First-principles data

pseudomorphic Si0.5Ge0.5 on Si(001), Ge atom (bonded to 3 Si at 2.40 to 2.49 Å; 2.1 Å from the defect's centre; 7.8 Å into the Si0.5Ge0.5 from the other interface) at a Si vacancy (charge -1; spin moment 1 μB; 7.7 Å into the Si0.5Ge0.5 from the interface) in a stack by HSE (remark: one small model of the interface) => Ge IAO charge (ground state) -0.21 e
GeO2 on (001) germanium (model 2), Ge atom (bonded to 5 O at 1.78 to 1.88 Å; 1.9 Å from the defect's centre; 5.0 Å into the amorphous GeO2 from the interface) at an O dangling bond (backed by one Ge) (charge -1; 4.4 Å into the amorphous GeO2 from the interface) in a stack by HSE (remark: one small model of the interface) => Ge IAO charge (ground state) 1.62 e